First-principles data

- beta-Si3N4 (P63/m), As on N's site, 6h N site, charge -2, As relaxed off the site, no free-carrier scattering, 1e20 defects/cm³: r²SCAN + T-matrix and Boltzmann transport (remark: this method missed its lab check on dopants that give free carriers; the defect's scattering is probably a little low; this method makes the pure crystal's conductivity far too high) mean phonon-defect scattering rate (2 THz) 2.3 ns⁻¹, mean phonon-defect scattering rate (3 THz) 130 ns⁻¹, mean phonon-defect scattering rate (4 THz) 98 ns⁻¹, mean phonon-defect scattering rate (6 THz) 210 ns⁻¹, mean phonon-defect scattering rate (8 THz) 210 ns⁻¹, mean phonon-defect scattering rate (12 THz) 220 ns⁻¹
- β-Ga2O3 (C2/m), Bi on Ga's site, octahedral Ga site, neutral, 1e20 defects/cm³: PBEsol (partly with r²SCAN force constants) + T-matrix and Boltzmann transport (remark: the same calculation in r2SCAN missed its lab check; the longest shear waves are probably too slow) mean phonon-defect scattering rate (1 THz) 5.6 ns⁻¹
- 4H-silicon carbide, Cd_C center, 4H crystal, h site of the C sublattice, uncharged defects, spin 2S = 2, n_def = 1×10²⁰ cm⁻³: HSE06 (partly with r²SCAN force constants) + T-matrix and Boltzmann transport (remark: the same calculation in r2SCAN missed its lab check; leaves out scattering by the defect's spin or reorientation; from a small supercell, whose images affect the defect strongly) mean phonon-defect scattering rate (2 THz) 5.2 ns⁻¹, mean phonon-defect scattering rate (3 THz) 590 ns⁻¹, mean phonon-defect scattering rate (4 THz) 70 ns⁻¹, mean phonon-defect scattering rate (6 THz) 120 ns⁻¹, mean phonon-defect scattering rate (8 THz) 190 ns⁻¹, mean phonon-defect scattering rate (12 THz) 160 ns⁻¹
- zinc blende ZnSe, zinc vacancies, charge state -2, free-carrier scattering neglected, defect concentration 1 × 10²⁰ cm⁻³: HSE06 (partly with r²SCAN force constants) + T-matrix and Boltzmann transport (remark: the same calculation in r2SCAN missed its lab check on dopants that give free carriers; the defect's scattering is probably a little low; a lower structure may have been missed; this charge state may not be the stable one) mean phonon-defect scattering rate (0.5 THz) 0.20 ns⁻¹, mean phonon-defect scattering rate (1 THz) 4.3 ns⁻¹, mean phonon-defect scattering rate (1.5 THz) 29 ns⁻¹, mean phonon-defect scattering rate (2 THz) 53 ns⁻¹, mean phonon-defect scattering rate (3 THz) 87 ns⁻¹